DFT results

At the r2SCAN level, BaPtN [P42/mmc] shows a nearest neighbours (Pt–N) of 1.93 Å and a nearest neighbours (Ba–N) of 2.86 Å.
According to r2SCAN, Ba4Rh3Cu [Pmm2] has a nearest neighbours (Rh–Cu) of 2.46 Å, a nearest neighbours (Rh–Rh) of 2.47 Å, a nearest neighbours (Ba–Rh) of 3.04 Å and a nearest neighbours (Ba–Cu) of 3.17 Å.
According to r2SCAN+rVV10, C12H9Cl3INO [P-1] has a nearest neighbours (C–I) of 2.10 Å.
According to r2SCAN, Ca2Zn12Ga5 [R-3m] has a nearest neighbours (Ga–Ga) of 2.50 Å, a nearest neighbours (Zn–Zn) of 2.56 Å, a nearest neighbours (Zn–Ga) of 2.59 Å and a nearest neighbours (Ca–Ga) of 3.05 Å.
According to r2SCAN+rVV10, Y3InP [Pnma] has a nearest neighbours (Y–P) of 2.68 Å and a nearest neighbours (Y–In) of 3.23 Å.
At the r2SCAN level, Ti3VC2As2 [P3m1] shows a nearest neighbours (V–C) of 2.11 Å, a nearest neighbours (Ti–C) of 2.15 Å, a nearest neighbours (V–As) of 2.52 Å and a nearest neighbours (Ti–As) of 2.61 Å.
According to r2SCAN+rVV10, Y5PtBi2 [Pnma] has a nearest neighbours (Y–Pt) of 2.82 Å and a nearest neighbours (Y–Bi) of 3.16 Å.
At the r2SCAN level, CaAgW2O8 [P-1] shows a nearest neighbours (W–O) of 1.75 Å, a nearest neighbours (Ag–O) of 2.09 Å and a nearest neighbours (Ca–O) of 2.29 Å.
At the r2SCAN level, Ni8SiP2 [Immm] shows a nearest neighbours (Ni–P) of 2.25 Å and a nearest neighbours (Ni–Si) of 2.31 Å.
At the r2SCAN level, La4Ru2Pt [Cc] shows a nearest neighbours (La–Ru) of 2.49 Å and a nearest neighbours (La–Pt) of 2.96 Å.
According to r2SCAN+rVV10, Sr2InAlTe5 [Cmc21] has a nearest neighbours (Al–Te) of 2.57 Å, a nearest neighbours (In–Te) of 2.80 Å and a nearest neighbours (Sr–Te) of 3.33 Å.
According to r2SCAN, Sr2PdCu4Si3 [P-4m2] has a nearest neighbours (Cu–Si) of 2.42 Å, a nearest neighbours (Pd–Cu) of 2.51 Å and a nearest neighbours (Sr–Cu) of 3.16 Å.
At the r2SCAN+U level, cobalt dititanate [C2/c] shows a nearest neighbours (Ti–O) of 1.82 Å and a nearest neighbours (Co–O) of 2.08 Å.
According to r2SCAN+U, copper manganite [Imma] has a nearest neighbours (Mn–O) of 1.94 Å and a nearest neighbours (Cu–O) of 1.98 Å.
At the r2SCAN+rVV10 level, ZnHSe [C2/m] shows a nearest neighbours (H–H) of 0.75 Å and a nearest neighbours (Zn–Se) of 2.44 Å.
According to r2SCAN, NaHI2O6 [C2/c] has a nearest neighbours (H–O) of 1.20 Å, a nearest neighbours (I–O) of 1.80 Å and a nearest neighbours (Na–O) of 2.39 Å.